Calculated properties

## near-interfacial H_i defect in an a-La2O3/a-SiO2 stack, inside the amorphous La2O3 film, 1.6 Å off interface 2, +1 state bonded to 1 lanthanum and 1 oxygen, -1 state bonded to 4 lanthanum
HSE06 results
remark: one site in one model; shallow levels aren't counted; includes a wider rearrangement of the stack; its depth differs with its charge
stable charge state at the a-La2O3 VBM: 1 e
stable charge state at the CBM of amorphous La2O3: -1 e

## oxygen vacancy near the a-La2O3/a-HfO2 interface, 0.5 Å from interface 1 on the amorphous HfO2 side
HISS results
remark: one site in one model; shallow levels aren't counted; a lower structure may be missing
stable charge state at the a-La2O3 VBM: 2 e
stable charge state at the CBM of amorphous La2O3: -2 e